First-principles data

| Formula | Symmetry | Case | Functional | Ionization energy [eV] |
|---|---|---|---|---|
| monoclinic Bi2(SeO3)3 (bismuth selenite) | P2_1/c, monoclinic | (10-1) facet, O-terminated, with O and 2 Se beneath, from the bulk band edges | HSE06 | 7.3 |
| orthorhombic HfZnSr2S5(130) surface | Cmc2_1, orthorhombic | S-terminated, with S and S beneath, from the bulk band edges | r2SCAN | 5.8 |
| orthorhombic CuBi2KS4(110) surface | Cmc2_1, orthorhombic | S-terminated, with K beneath, from the bulk band edges | HSE06 | 5.2 |
| cubic ordered Hg0.125Cd0.875Te(110) surface | F-43m, cubic | terminated by half a layer of Cd4Te4, with HgCd3Te4 beneath, from the bulk band edges | HSE06 | 5.8 |